Computed values

Na4Bi2O5 (P-1)
functional: HSE06 (on a learned potential's structures, which DFT didn't relax again where its forces were small, with any size correction from that potential's own relaxations, and in HSE06's lattice)
remark: here with no correction for the supercell's size
E$_m$ (Cu_i, lowest-barrier path, HSE06): 0.768 eV

lanthanum yttrium oxide (Ibca)
functional: HSE06 (on a learned potential's structures, which DFT didn't relax again where its forces were small, with any size correction from that potential's own relaxations, and in HSE06's lattice)
remark: here with no correction for the supercell's size
E$_m$ (Cu_i, lowest-barrier path, HSE06): 1.359 eV

Gd3YO6 (Ia-3), ion: Cu, by: interstitial, directions: 1
functional: a search for hops corrected in HSE06 (with a learned potential, which alone relaxed some or all structures)
remark: here with no correction for the supercell's size
E$_m$ (Cu_i, lowest-barrier path, HSE06): 0.986 eV

CaFe2O4-type strontium indate, ion: Cu, by: interstitial, directions: 1
functional: a search for hops corrected in HSE06 (with a learned potential, which alone relaxed some or all structures)
E$_m$ (Cu_i, lowest-barrier path, HSE06): 0.52 eV

Ca2Ti3O8 (C2/m)
functional: HSE06 (on a learned potential's structures, which DFT didn't relax again where its forces were small, with any size correction from that potential's own relaxations, and in HSE06's lattice)
remark: here with no correction for the supercell's size
E$_m$ (Cu_i, lowest-barrier path, HSE06): 0.577 eV

yttrium pyrogermanate (P4$_3$2$_1$2), ion: Cu, by: interstitial, directions: 1
functional: a search for hops corrected in HSE06 (with a learned potential, which alone relaxed some or all structures)
E$_m$ (Cu_i, lowest-barrier path, HSE06): 1.297 eV

BiTiO$_3$Cl (C2/m)
functional: HSE06 (on a learned potential's structures, which DFT didn't relax again where its forces were small, with any size correction from that potential's own relaxations, and in HSE06's lattice)
remark: here with no correction for the supercell's size
E$_m$ (Cu_i, lowest-barrier path, HSE06): 0.257 eV

Bi$_2$Mg$_4$O$_9$ (P-3c1), ion: Cu, by: interstitial, directions: 1
functional: a search for hops corrected in HSE06 (with a learned potential, which alone relaxed some or all structures)
E$_m$ (Cu_i, lowest-barrier path, HSE06): 1.03 eV